Calculated properties

SnBaLi2STeSe2 in Cm | MACE-MPA-0 (machine-learned potential) | heat of formation -1.1 eV per atom
NiFeHfSi2 in I-4m2 | DFT-PBEsol | elastic constant C33 335.9 GPa | elastic constant C44 111.7 GPa | VRH Poisson's ratio 0.278 | polycrystalline longitudinal sound velocity 6.198 km s⁻¹ | transverse elastic wave velocity in the polycrystal 3.436 km s⁻¹ | Debye temperature derived from elastic moduli 482.7 K
LiH3N3C3O3Cl in R3m | DFT-PBEsol | heat of formation -0.9 eV per atom
VMo3S8 in P-6m2, -0.75% biaxial strain in the (0001) plane | rev-vdW-DF2 | lattice parameter a 3.142 Å | cell length c 24.48 Å | volumetric mass density 4.723 g cm⁻³ | mean nearest-neighbour (NN) spacing 2.389 Å | shortest S nearest-neighbour distance 2.346 Å | maximum distance from S to its first-shell neighbors 2.404 Å
ordered Hf0.5Ti0.5CrN in Pm, +1.5% shear strain between [100] and [010] | DFT-r2SCAN | total magnetic moment per atom 0.3 μ_B/atom
Al4CdP4Te in R3m | PET-OMat-S (machine-learned potential) (remark: without LO-TO splitting) | maximum zone-center phonon frequency (no LO-TO splitting) 436 cm-1
IrMoTaSc in F-43m, on the lattice of TiTaMoIr | DFT-r2SCAN | N(E) within ~0.2 eV of E_F 0.905 states/eV per atom | average electron speed at the Fermi level 3.479 10⁵ m/s | Voigt–Reuss–Hill shear modulus 107.8 GPa | Young's modulus (Voigt–Reuss–Hill average) 283.7 GPa | elastic constant C11 428.2 GPa | elastic constant C12 169.9 GPa
FeTi2Si2 in P4/mbm | SevenNet-0 (machine-learned potential) | Voigt–Reuss–Hill shear modulus 60.47 GPa | Young's modulus (Voigt–Reuss–Hill average) 159.3 GPa | elastic constant C11 190.3 GPa | elastic constant C12 102.3 GPa | elastic constant C13 127.0 GPa | elastic constant C33 231.1 GPa
Co3Pt2 in P-3m1 | BLYP | heat of formation 0.3 eV per atom
HgSnS2 in P-3m1 | DFT-PBEsol | Voigt–Reuss–Hill shear modulus 13.92 GPa | Young's modulus (Voigt–Reuss–Hill average) 34.96 GPa | elastic constant C11 84.57 GPa | elastic constant C12 23.69 GPa | elastic constant C13 7.75 GPa | elastic constant C33 20.66 GPa
Ca4As2ClI in R3m, R3m order with 10% unlike pairs | DFT (LDA) (remark: doubtful: it includes the strain energy of another functional's geometry) | heat of formation -1.5 eV per atom
SnAg2MgTe3Se in Cm | DFT-r2SCAN | atomic volume 32 Å³/atom
BiCs3 in P6_3/mmc, on the lattice of Fr3Bi | DFT-HSE06 | calculated min. direct gap 0.407 eV
TaV2MgO6 in R3 | DFT-r2SCAN | maximum site-projected spin moment 2.263 Bohr magnetons
MnB2SiO6 in R-3 | PET-OMat-S (machine-learned potential) | elastic constant C44 50.38 GPa | VRH Poisson's ratio 0.274 | polycrystalline longitudinal sound velocity 8.531 km s⁻¹ | transverse elastic wave velocity in the polycrystal 4.760 km s⁻¹ | Debye temperature derived from elastic moduli 759.9 K
AgYSrSe3 in Cmcm | DFT-PBEsol | average electron effective mass 0.73 m0
CuSrSe2 in Cmcm, +2.4% biaxial strain in the (001) plane, other dimensions held | DFT-PBEsol | N(E) within ~0.2 eV of E_F 0.144 states/eV per atom | energy relative to the unstrained structure 8.444 meV/atom | average in-plane normal stress (+ tensile, − compressive) 2.161 GPa
CrMo4Si3 in I4/mcm, +1% biaxial strain in the (100) plane | DFT-PBEsol | calculated band-gap energy 0.0 eV
Pd5MnAs in P4/mmm, spins parallel | DFT-r2SCAN | total magnetic moment per atom 0.6 μ_B/atom
Ga2Mn2Si in P-3m1, spins ferromagnetic | DFT-PBEsol | lattice parameter a 4.009 Å | cell length c 4.997 Å | volumetric mass density 6.625 g cm⁻³ | mean nearest-neighbour (NN) spacing 2.414 Å
rock-salt AlN, -3% uniaxial strain along [110], other dimensions held | DFT-PBEsol | harmonic average of the effective mass of holes over crystal directions 0.619 m0 | energy relative to the unstrained structure 15.70 meV/atom | uniaxial stress σ (positive in tension) -20.70 GPa
Au7In2Ga2 in C2/m, -1.5% biaxial strain in the (001) plane | DFT-HSE06 | calculated band-gap energy 0.0 eV
MnNi2As in P4/mmm, -0.8% biaxial strain in the (001) plane | DFT-PBEsol | N(E) within ~0.4 eV of E_F 0.612 states/eV per atom | maximum site-projected spin moment 2.843 Bohr magnetons | energy relative to the unstrained structure 1.176 meV/atom | average in-plane normal stress (+ tensile, − compressive) -2.090 GPa
NaNbO3 in P4mm, +5.4% shear strain between [001] and [110] | GLLB-SC | average electron effective mass 0.63 m0
FePd3Co2 in Pmm2, -1% uniaxial strain along [001] | DFT-PBEsol | total magnetic moment per atom 1.3 μ_B/atom
AgAuPbO2 in C2/c | MACE-MPA-0 (machine-learned potential) (remark: without LO-TO splitting) | maximum zone-center phonon frequency (no LO-TO splitting) 467 cm-1
RhRb2CsO4 in I-4m2, -2% uniaxial strain along [001] | DFT-PBEsol | N(E) within ~0.2 eV of E_F 0.492 states/eV per atom | spin polarisation in the vicinity of the Fermi level 99.31 % | maximum site-projected spin moment 0.898 Bohr magnetons | energy relative to the unstrained structure 1.037 meV/atom | uniaxial stress σ (positive in tension) -0.683 GPa
C2H7ClN4O5 in P2_1/c | revTPSS | calculated min. direct gap 5.292 eV
Al5NiCoTa in Pmm2 | DFT-PBEsol | bulk modulus B 148 GPa
In4Y in P2_1/m | PET-OMat-S (machine-learned potential) | atomic volume 26 Å³/atom
Pb3Ge5Se2Te6 in Cm | DFT-r2SCAN | shortest Ge nearest-neighbour distance 2.559 Å | maximum distance from Ge to its first-shell neighbors 3.477 Å
Hg3BeTe4 in P-4m2 | EV93 (remark: doubtful: the gap is so narrow that the bands may be inverted) | average electron effective mass 0.03 m0